{"formula": "zinc tantalate (ZnTa2O6)", "sg": "Imm2, no. 44", "xc": "MACE-MPA-0 (machine-learned potential)", "remark": "without LO-TO splitting", "ω_max(Γ) [cm⁻¹]": 890}
{"formula": "InAl2PAs2", "sg": "Imm2, no. 44", "case": "at p = 2 GPa", "xc": "GGA-PBEsol", "atomic volume [Å3/atom]": 23.0}
{"formula": "TaMoSSe3", "sg": "P3m1, no. 156", "xc": "rVV10", "remark": "without LO-TO splitting", "ω_max(Γ) [cm⁻¹]": 352}
{"formula": "Nb2AgCl12", "sg": "P-1, no. 2", "xc": "HSE06+D3(BJ)", "highest Gamma-point phonon wavenumber of the calculated cell [cm⁻¹]": 425.4}
{"formula": "alpha-titanium", "sg": "P63/mmc, no. 194", "case": "biaxially strained by -2.4% in the (10-10) plane", "xc": "HISS", "remark": "without LO-TO splitting", "ω_max(Γ) [cm⁻¹]": 204}
{"formula": "VW2MoSi8", "sg": "Cmmm", "xc": "r²SCAN", "density [g/cm³]": 7.757, "mean nearest-neighbor separation [Å]": 2.567, "a-axis length [Å]": 6.363, "lattice parameter b [Å]": 15.60, "c [Å]": 3.190, "mean bond length between the V site and its 10 nearest neighbours [Å]": 2.563}
{"formula": "rhombohedral aluminum carbide", "case": "+2.4% strain along [11-20], no Poisson relaxation", "xc": "r²SCAN", "calculated bandgap energy [eV]": 1.43, "experiment": "unstrained Al4C3 (R-3m): band gap 3.0 eV (approximate value)"}
{"formula": "BaSrAuO2I", "sg": "C2/m", "xc": "r²SCAN", "average bond length from Ba to its 3 closest atoms [Å]": 2.591, "average bond length from Sr to its 3 closest atoms [Å]": 2.445}